Calculated properties

orthorhombic thorium tin oxide (Th5SnO12) in Pca2_1, wavelength: 248, thickness: 2000, diameter: 80, bias: 5, gap: HSE06, bands: semilocal by a photodiode's simulation (drift-diffusion, with HSE06's gap and AMSET on r2SCAN's bands) → photodiode bandwidth 3.32 GHz, quantum efficiency at 248 nm 99 %, bandwidth-efficiency product 3.30 GHz, saturation current density 687.7 A/cm²
Pr2IBrCl4 in Pm by r2SCAN+rVV10 → lattice thermal conductivity in its best direction at 300 K by the Boltzmann equation in r2SCAN 2.05 W/(m K)
Ca2BC3O5N3 in R3 by a learned potential, on a structure that the potential relaxed and DFT didn't → volume by a learned potential, on a structure that it relaxed and DFT didn't 10.78 Å³ per atom, formation energy by a learned potential, on a structure that it relaxed and DFT didn't -1.757 eV per atom, energy above rivals by a learned potential, on a structure that it relaxed and DFT didn't 82 meV per atom
rhombohedral Nb2TaLiNa2O6 in R3m, temperature: 300 by HSE → lattice thermal conductivity in its best direction at 300 K by the Boltzmann equation in HSE06 23.89 W/(m K), mean lattice thermal conductivity with one isotope of each element at 300 K by the Boltzmann equation in HSE06 16.61 W/(m K), share of the heat-carrying phonons' scattering that is by four-phonon collisions at 300 K by the Boltzmann equation in HSE06 20.6 %, free path beyond which half of the heat is carried at 300 K by the Boltzmann equation in HSE06 29.4 nm, lattice thermal conductivity along a at 300 K by the Boltzmann equation in HSE06 23.89 W/(m K), lattice thermal conductivity along b at 300 K by the Boltzmann equation in HSE06 23.89 W/(m K)
orthorhombic actinium tantalum oxide (AcTaO4) in Pca2_1, temperature: 300 by Boltzmann equation in PET-MAD, on a structure that the potential relaxed and DFT didn't → mean lattice thermal conductivity at 300 K by the Boltzmann equation in a learned potential 1.98 W/(m K), mean lattice thermal conductivity with one isotope of each element at 300 K by the Boltzmann equation in a learned potential 1.98 W/(m K), mean width of the phonons, as a share of their frequency, at 300 K by the Boltzmann equation in a learned potential 3.17 %, share of the lattice thermal conductivity that is tunnelling between modes at 300 K by the Boltzmann equation in a learned potential 27.04 %, share of the heat-carrying phonons' scattering that is by four-phonon collisions at 300 K by the Boltzmann equation in a learned potential 4.7 %, free path beyond which half of the heat is carried at 300 K by the Boltzmann equation in a learned potential 13.2 nm
Be2SiO4 in Pmn21 by r²SCAN → shear modulus 99 GPa, Young's modulus 239 GPa [measured: Be2SiO4 (phenacite, R-3): shear modulus = 98.9 GPa (single crystal, 298 K, isotropic average)]
trigonal GaZnKSi3As2Se in P3m1 by r²SCAN → bulk modulus 55 GPa
BeGaB in F-43m, temperature: 300, mass of: Be, mass: 2.0 by Boltzmann equation in PET-MAD, on a structure that the potential relaxed and DFT didn't, with Be's mass set to 2 → mean lattice thermal conductivity at 300 K by the Boltzmann equation in a learned potential, with one element's mass changed 38.78 W/(m K), lattice thermal conductivity in its best direction at 300 K by the Boltzmann equation in a learned potential, with one element's mass changed 38.78 W/(m K), lattice thermal conductivity in its worst direction at 300 K by the Boltzmann equation in a learned potential, with one element's mass changed 38.78 W/(m K), ratio of the best direction's lattice thermal conductivity to the worst's at 300 K by the Boltzmann equation in a learned potential, with one element's mass changed 1.00, mean lattice thermal conductivity with one isotope of each element at 300 K by the Boltzmann equation in a learned potential, with one element's mass changed 46.42 W/(m K), mean width of the phonons, as a share of their frequency, at 300 K by the Boltzmann equation in a learned potential, with one element's mass changed 1.54 %
r-BS in R-3m by rev-vdW-DF2 → volume 13.7 Å³ per atom
orthorhombic Zn3CdSb8O16 in P222, gap: HSE06, wavelength: 193, period: 100, width: 30, height: 150 by r2SCAN with the gap of HSE06, with independent particles → film's refractive index n at 193 nm 2.00, film's extinction coefficient k at 193 nm 1.23
trigonal zirconium titanium nitride (Zr3TiN4) in P-3m1 by anisotropic Eliashberg theory in r2SCAN → superconducting temperature by anisotropic Eliashberg theory in r2SCAN, with any correction for spin-orbit coupling 0.0 K
rhombohedral SnPbGe2Te4 in R3m by HSE → calculated band gap 0.82 eV
monoclinic silver magnesium gallium selenide (AgMgGaSe3) in Cm by AMSET without the carriers' screening of phonons (r2SCAN's bands fitted to HSE06's, with spin-orbit coupling) → mobility of electrons at 600 K by AMSET 123 cm²/(V s), peak power factor with electrons at 600 K by AMSET 4.3 μW/(cm K²), Seebeck coefficient with 10¹⁹ electrons per cm³ at 600 K by AMSET -173 μV/K, peak figure of merit with electrons at 600 K for an assumed lattice 0.22, mobility of electrons at 600 K by AMSET along the second-best axis 111 cm²/(V s), rate at which polar phonons scatter electrons in the pure crystal at 600 K 73.6 per ps
cubic In3PS4 in I-43m by r²SCAN → density 3.93 g/cm³, cohesive energy 3.12 eV/atom
rhombohedral lanthanum titanium oxide (La4Ti3O12) in R-3 by r²SCAN → shear modulus 78 GPa, Young's modulus 202 GPa
orthorhombic Mo2Hf2KRbCs2N8 in Pca2_1 by HSE → net magnetic moment 0.00 μB per atom